Calculated properties

| compound | case | method | remark | result |
|---|---|---|---|---|
| Q³ α-cristobalite SiO2(101) surface (4.9 SiOH nm⁻²) | band of the Si-O stretch of OH bonded to Hf and Si (one mode per cell) at the reacting site after the step Ta-O-H* + HfCl4 → Ta-O-HfCl3* + HCl (earlier: TaCl5 binds at O-H and loses Cl as HCl, then H2O replaces the grafted group's Cl with OH, releasing HCl (four times)), supercell cross-section 1.6 nm² | r²SCAN+rVV10 | the product may have lower forms | average bond length for the stretching mode 1.666 Å; longitudinal interatomic force constant (Cartesian IFC) of the bond 20.2 eV/Å² |
| otherwise H-passivated Si(001)-(2×1) surface | band of the antisymmetric Ge-H stretch of GeH3 bonded to Si (mixed with the antisymmetric Ge-H stretch of GeH3 bonded to Ge; 2 modes per cell) at the reacting site after the step Ge2H6(g) → GeH3* + GeH3* (at the two atoms of one dimer (bare Si and bare Ge)), supercell cross-section 2.4 nm² | rev-vdW-DF2 | the product may have lower forms | average bond length for the stretching mode 1.542 Å |
| (-111) facet of monoclinic HfO2 hydroxylated to 2.3 terminal and 2.3 bridging OH sites per nm² | band of the antisymmetric Hf-O stretch of O bonded to two Hf (mixed with the bend of OH bonded to two Hf; one mode per cell) at the reacting site after the step O-H* + HfCp2Cl2 → O-Hf(C5H5)2Cl* + HCl, supercell cross-section 1.3 nm² | rev-vdW-DF2 | the product may have lower forms | average bond length for the stretching mode 1.970 Å |
| amorphous InGaZnO4 surface carrying 6.9 × 10¹⁴ OH/cm² | band of the O-H stretch of OH bonded to Al and Zn (one mode per cell) at the reacting site after the step O-AlCl2* + H2O → O-AlCl(OH)* + HCl (earlier: AlCl3 monomer binds at O-H and loses Cl as HCl), supercell cross-section 1.2 nm² | PBEsol | one small patch, and a learned potential made the glass; the product may have lower forms | average bond length for the stretching mode 0.971 Å |
| α-Al2O3(0001) (hydroxylated, bridging OH: 15.3 nm⁻²) | band of the O-H stretch of hydrogen-bonded OH bonded to two Al and Hf (the lower in wavenumber of 2 such; one mode per cell) at the reacting site after the step O-H* + Hf(OMe)4 → O-Hf(OMe)3* + MeOH, supercell cross-section 1.4 nm² | r²SCAN+rVV10 | the product may have lower forms | average bond length for the stretching mode 0.973 Å; longitudinal interatomic force constant (Cartesian IFC) of the bond 43.9 eV/Å²; H···O H-bond distance 2.00 Å |
| β-Si3N4(0001) with 6.0 NH2 and 6.0 NH per nm² | band of the Si-N stretch of NH2 bonded to Si (3 modes per cell) at the reacting site before the step N-H* + Ru(EtCp)(dmpd) → N-Ru(EtCp)* + Hdmpd (dmpd = 2,4-dimethylpentadienyl), 1.5 nm² cell | r²SCAN+rVV10 | - | average bond length for the stretching mode 1.728 Å; longitudinal interatomic force constant (Cartesian IFC) of the bond 20.2 eV/Å² |
| diamond(111), with one H on each top C atom | band of the antisymmetric C-H stretch of CH3 bonded to N (the higher in wavenumber of 2 such; 3 modes per cell) at the reacting site after the step C-H* + Hf(NMe2)4 → C-Hf(NMe2)3* + HNMe2, 0.9 nm² cell | rev-vdW-DF2 | the product may have lower forms | average bond length for the stretching mode 1.104 Å |
| AlN(10-10) slab with a single H adsorbed on every top-layer N and a single NH2 on every top-layer Al | band of the less bonded N-H stretch of hydrogen-bonded NH2 bonded to Al (one mode per cell) at the reacting site after the step N-H* + HfCl4 → N-HfCl3* + HCl, supercell cross-section 0.9 nm² | PBEsol | the product may have lower forms | average bond length for the stretching mode 1.021 Å |
| Ir(111) (clean) | band of the C-C stretch of CH bonded to two C and Ru (the lower in wavenumber of 2 such; one mode per cell) at the reacting site after the step RuCp2 → Ru(C5H5)* + C5H5*, supercell cross-section 1.0 nm² | rev-vdW-DF2 | the product may have lower forms | average bond length for the stretching mode 1.431 Å |
| Ru(0001) (clean) | band of the antisymmetric N-C stretch of CH3 bonded to N (mixed with the rock of CH3 bonded to N; the 3rd highest in wavenumber of 3 such; 2 modes per cell) at the reacting site after the step Ti(NMe2)4 → Ti(NMe2)3* + NMe2*, supercell cross-section 1.0 nm² | rev-vdW-DF2 | the product may have lower forms | average bond length for the stretching mode 1.468 Å |
| (SH + H)/Ge(100)-(2×1) with one pair on every dimer and all pairs oriented alike along the row | band of the Ge-S stretch of SH bonded to Ge (2 modes per cell) at the reacting site before the step S-H* + MoO2Cl2 → S-MoO2Cl* + HCl, supercell cross-section 1.3 nm² | rev-vdW-DF2 | - | average bond length for the stretching mode 2.262 Å |
| GaN(10-10) slab with a single H adsorbed on every top-layer N and a single NH2 on every top-layer Ga | band of the Ga-N stretch of NH2 bonded to Ga (one mode per cell) at the reacting site after the step N-H* + SiMe3(NMe2) → N-SiMe3* + HNMe2, supercell cross-section 1.0 nm² | rev-vdW-DF2 | the product may have lower forms | average bond length for the stretching mode 1.903 Å |
| bare MgO(100) | band of the C-H stretch of CH3 bonded to N (the 2nd highest in wavenumber of 3 such; 2 modes per cell) at the reacting site after the step SiMe3(NMe2) → SiMe3* + NMe2*, 1.4 nm² cell | rev-vdW-DF2 | the product may have lower forms | average bond length for the stretching mode 1.119 Å |
| zinc-blende ZnS(110), with one H2S for each top Zn, a third of them split into SH and H | band of the S-H stretch of weakly hydrogen-bonded SH2 bonded to Zn (the higher in wavenumber of 2 such; one mode per cell) at the reacting site after the step S-H* + MoO2Cl2 → S-MoO2Cl* + HCl, 1.2 nm² cell | PBEsol | the product may have lower forms | average bond length for the stretching mode 1.378 Å |
| (001)-oriented monoclinic WO3 with a bare surface | band of the Mo-Cl stretch of Cl bonded to Mo (mixed with the W-O stretch of O bonded to Mo and W; one mode per cell) at the reacting site after the step MoO2Cl2 → MoO2Cl* + Cl*, supercell cross-section 1.1 nm² | PBEsol | the product may have lower forms | average bond length for the stretching mode 2.224 Å |